[r2SCAN] Mn5Fe4Sb2Se5 (I4/mmm): G-modulus = 34 GPa, tensile modulus = 89 GPa
[HSE06] Zn2SiO4 (R-3): calculated Eg (direct) = 4.83 eV; vs expt.: band gap = 5.4 eV (willemite)
[r2SCAN+rVV10] Te7S2 (C2): density ρ = 5.57 g/cm3, E_hull (compound itself excluded from the hull) = 21 meV atom⁻¹, cohesive energy (E_coh) = 2.61 eV atom⁻¹
[r2SCAN] Tl3FeS4 (C2), (001) surface (remark: perhaps lowered by a distortion): surface energy per unit area = 0.31 J/m²
[vdW-DF3-opt2] HfTe4 (P21/m): formation energy = -0.47 eV atom⁻¹
[linear response in PBEsol] Ti2MoC2N (P63/mmc): λ = 0.79
[r2SCAN+rVV10] CaSn(OH)2S2 (P-3m1): G-modulus = 20 GPa, tensile modulus = 49 GPa
[r2SCAN] Zr3AlC (Cmcm): density ρ = 5.70 g/cm3, E_hull (compound itself excluded from the hull) = 2 meV atom⁻¹, cohesive energy (E_coh) = 6.34 eV atom⁻¹, electronic density of states at the Fermi level N(EF) = 0.67 per eV per atom
[r2SCAN] Y2CF2 (P63mc), temperature: 300: largest principal value of the r2SCAN BTE lattice thermal conductivity tensor at 300 K = 6.69 W m-1 K-1, isotope-pure κph at T = 300 K, averaged over directions (BTE, r2SCAN) = 5.05 W m-1 K-1, 4-phonon to total scattering rate ratio for heat-carrying modes (phonon BTE, r2SCAN, 300 K) = 7.9 %, cutoff MFP giving half of the total lattice thermal conductivity at 300 K by the BTE with the r2SCAN meta-GGA = 10.2 nm, phononic thermal conductivity κph parallel to the crystallographic a axis at 300 K from the BTE at the r2SCAN level = 6.69 W m-1 K-1, lattice thermal cond. κ_latt ∥ b (T = 300 K, r2SCAN, Boltzmann eq.) = 6.69 W m-1 K-1
[r2SCAN+rVV10] Mg3H4O (R-3m): formation energy = -0.91 eV atom⁻¹
[phonons at Γ and the response to a field (r2SCAN+rVV10)] ordered GeTe0.75S0.25 (R-3m), temperature: 600, bands: hse06, carriers: electrons, doping: 19: static permittivity entered in the AMSET transport calculation = 31.9, effective polar phonon frequency in energy units = 21 meV
[r2SCAN+rVV10] HfSn3S6 (R3m): intermediate principal plasma energy normalized to the largest = 1, solar absorptivity of a planar surface = 68 %, light transmittance τv of a layer of thickness 200 nm under daylight illumination = 2 %, negative of the ratio of the real to the imaginary part of the permittivity at 555 nm = 0.00, reflectivity at 555 nm = 24 %, 555 nm reflectivity contrast between light polarizations = 11 points
[r2SCAN] Cu3In2GaSe6 (C2): formation energy = -0.56 eV atom⁻¹
[first-order quasi-harmonic phonons in HSE06 (with r2SCAN's k-mesh correction)] Mg4V6N12Te (I-43m): maximum linear thermal expansion coefficient over all directions at 300 K (HSE06) = 3.2 ×10⁻⁶ K⁻¹, HSE06 maximum axial CTE magnitude at 300 K = 3.2 ×10⁻⁶ K⁻¹
[r2SCAN+rVV10] ZnIn5N6 (P31m): density ρ = 6.75 g/cm3, cohesive energy (E_coh) = 3.66 eV atom⁻¹, electronic density of states at the Fermi level N(EF) = 0.335 per eV per atom
[r2SCAN] TiMoC2 (P63/mmc), spin-orbit: if heavy: ρ(300 K) for 8 nm × 8 nm wire (r2SCAN, SOC-corrected where applicable) = 101.9 uOhm cm
[r2SCAN] Al2TeO6 (P-31m): calculated bandgap = 2.49 eV
[Boltzmann equation in PET-MAD, on a structure that the potential relaxed and DFT didn't] Mg2ScNbO6 (R3), temperature: 300: average phonon thermal conductivity at 300 K from Boltzmann transport with an ML potential = 7.53 W m-1 K-1, BTE-calculated κ_latt in the direction of easiest heat flow at 300 K (ML interatomic potential) = 7.71 W m-1 K-1, lattice thermal conductivity along the least conductive direction at 300 K (BTE, machine-learned potential) = 7.18 W m-1 K-1, κph anisotropy ratio (max/min, 300 K, MLFF + BTE) = 1.07, average isotopically pure lattice thermal conductivity at 300 K (BTE, machine-learning potential) = 7.57 W m-1 K-1, average phonon linewidth-to-frequency ratio at 300 K from the Boltzmann transport equation with a machine-learned interatomic potential = 1.80 %
[r2SCAN+rVV10] PbGe2Te3 (Cmc21): V/N = 30.6 A^3/atom
[Boltzmann equation in r2SCAN+U] CuHg3O4 (P-4), temperature: 300: mean fractional linewidth ⟨Γ/ω⟩ at T = 300 K from the r2SCAN+U phonon Boltzmann equation = 2.80 %, wave-like tunneling fraction of the lattice thermal conductivity at 300 K from the Boltzmann transport equation with r2SCAN+U = 21.00 %
[r2SCAN] LaPd(211) slab (Pm-3m): surface energy per unit area = 0.82 J/m²
[r2SCAN+U] LiFe2CrV2O8 (P43212): largest local moment = 3.72 Bohr magnetons, magnetization = 0.24 T, energy by which FM order is favored over the best competing order = -158 meV per magnetic atom
[r2SCAN's bands fitted to HSE06's (with spin-orbit coupling)] Cs2HgCdBr6 (Fm-3m), temperature: 600, bands: hse06, doping: 21: signed HSE06+SOC energy gap of the underlying bands (negative = overlap) = 0.58 eV
[G0W0 from r2SCAN] GaB2 (P6/mmm): τe at 2 eV (G₀W₀) = 17.7 fs, λ_IMFP of electrons at an energy of 2 eV (G0W0) = 27.6 nm, λ_IMFP of electrons at an energy of 5 eV (G0W0) = 5.1 nm, G0W0 quasiparticle lifetime of holes 2 eV below the Fermi level = 18.5 fs, inelastic mean free path (IMFP) of 2 eV holes from G₀W₀ = 24.6 nm